r²SCAN run on K2InMnF6 in No. 225 finished: magnetic moment = 0.42 μB/atom
r²SCAN run on Ni2P3O10 in P21/m finished: magnetic moment = 0.00 μB/atom